Computed values

[optB88-vdW on rev-vdW-DF2 geometries] clean ZrN(100), ordered monolayer of the thiol C4H10S (R-SH → RS* + ½ H2, R = butyl), packing density 3.18 molecules/nm², 1 per supercell (remark: not checked against measurements; noisy by about 0.05 eV): WF of the uncoated surface = 2.70 eV
[optB88-vdW on rev-vdW-DF2 geometries] clean NiAl(110), ordered monolayer of the carboxylic acid C8H8O2 (R-COOH → RCOO* + ½ H2, R = benzyl), packing density 4.33 molecules/nm², 2 per supercell (remark: not checked against measurements; noisy by about 0.05 eV): WF of the uncoated surface = 4.88 eV
[r²SCAN+rVV10 on rev-vdW-DF2 geometries] bare CoSi2(111), ending in a Si-Co-Si trilayer, ordered monolayer of the amine C4H11N (R-NH2 → RNH2*, R = butyl), 5.47 molecules per nm², 2 per cell (remark: not checked against measurements): WF of the uncoated surface = 5.34 eV
[optB88-vdW on rev-vdW-DF2 geometries] clean Rh(111), ordered monolayer of the amine C6H7N (R-NH2 → RNH2*, R = phenyl), packing density 4.02 molecules/nm², 2 per supercell (remark: not checked against measurements; noisy by about 0.05 eV): WF of the uncoated surface = 5.45 eV
[BEEF-vdW on rev-vdW-DF2 geometries] clean Ir(111), ordered monolayer of the carboxylic acid C7H6O2 (R-COOH → RCOO* + ½ H2, R = phenyl), packing density 3.93 molecules/nm², 2 per supercell (remark: not checked against measurements): WF of the uncoated surface = 5.71 eV
[BEEF-vdW on rev-vdW-DF2 geometries] clean W(110), ordered monolayer of the carboxylic acid C13H23F3O2 (R-COOH → RCOO* + ½ H2, R = 12,12,12-trifluorododecyl), packing density 4.04 molecules/nm², 2 per supercell (remark: not checked against measurements): WF of the uncoated surface = 5.07 eV
[optB88-vdW on rev-vdW-DF2 geometries] clean RuAl(110), ordered monolayer of the carboxylic acid C12H25NO2 (R-COOH → RCOO* + ½ H2, R = 11-aminoundecyl), packing density 5.32 molecules/nm², 2 per supercell (remark: not checked against measurements; r2SCAN+rVV10's magnetism here may be an artefact; noisy by about 0.05 eV): WF of the uncoated surface = 4.91 eV
[rev-vdW-DF2] bare WC(0001), ending in W, ordered monolayer of the carboxylic acid C5H10O2 (R-COOH → RCOO* + ½ H2, R = butyl), packing density 4.55 molecules/nm², 1 per supercell (remark: not checked against measurements): WF of the uncoated surface = 5.12 eV
[optB88-vdW on rev-vdW-DF2 geometries] bare Ni(111), ordered monolayer of the thiol C8H18S (R-SH → RS* + ½ H2, R = octyl), 3.85 molecules per nm², 1 per cell (remark: not checked against measurements; noisy by about 0.05 eV): WF of the uncoated surface = 5.39 eV
[optB88-vdW on rev-vdW-DF2 geometries] bare Ta(110), ordered monolayer of the carboxylic acid C12H24O3 (R-COOH → RCOO* + ½ H2, R = 11-hydroxyundecyl), 5.21 molecules per nm², 2 per cell (remark: not checked against measurements; noisy by about 0.05 eV): WF of the uncoated surface = 4.99 eV
[optB88-vdW on rev-vdW-DF2 geometries] clean Mo(110), ordered monolayer of the phosphonic acid C7H9O3P (R-PO(OH)2 → RPO3H* + ½ H2, R = benzyl), packing density 4.09 molecules/nm², 2 per supercell (remark: not checked against measurements; noisy by about 0.05 eV): WF of the uncoated surface = 4.85 eV
[optB88-vdW on rev-vdW-DF2 geometries] clean TiN(100), ordered monolayer of the carboxylic acid C7HF5O2 (R-COOH → RCOO* + ½ H2, R = pentafluorophenyl), packing density 3.2 molecules/nm², 2 per supercell (remark: not checked against measurements; noisy by about 0.05 eV): WF of the uncoated surface = 3.19 eV